First-principles data

CaSnF6 in #84 by rev-vdW-DF2 → magnetic moment 0.00 μB/atom